formula  space group  functional  thermoelastic relaxation strength at 300 K (HSE06) [parts per thousand]
La$_2$W$_2$O$_9$  P$\bar{1}$, #2  derived from first-order quasi-harmonic phonons in HSE06 (with r2SCAN's k-mesh correction)  4.61
spinel ZnSc$_2$O$_4$  -  derived from first-order quasi-harmonic phonons in HSE06 (with r2SCAN's k-mesh correction)  8.50
lithium borocarbide  P6$_3$/mmc, #194  derived from first-order quasi-harmonic phonons in HSE06 (with r2SCAN's k-mesh correction)  10.33
cadmium cyanamide  R$\bar{3}$m, #166  derived from first-order quasi-harmonic phonons in HSE06 (with r2SCAN's k-mesh correction)  16.47
CaHf$_{15}$O$_{31}$  P1, #1  derived from first-order quasi-harmonic phonons in HSE06 (with r2SCAN's k-mesh correction)  6.58
calcium cyanamide  R$\bar{3}$m, #166  derived from first-order quasi-harmonic phonons in HSE06 (with r2SCAN's k-mesh correction)  9.75
double perovskite Ca$_2$InTaO$_6$  -  derived from first-order quasi-harmonic phonons in HSE06 (with r2SCAN's k-mesh correction)  11.89